{"compound": "HfTiN₂", "space_group": "No. 141", "method": "r2SCAN meta-GGA", "mass density [g/cm^3]": 9.91, "formation energy with respect to competing phases [meV atom⁻¹]": 39, "cohesive energy (E_coh) [eV per atom]": 7.05, "density of states at the Fermi level [per eV per atom]": 0.38}
{"compound": "TlMnCrO₄", "space_group": "No. 1", "method": "r2SCAN+rVV10", "remark": "the magnetic order is undecided", "largest atom-resolved magnetic moment [Bohr magnetons]": 2.58, "magnetization [T]": 0.23, "lowest energy among non-FM spin configurations, referenced to FM [meV per magnetic atom]": -18}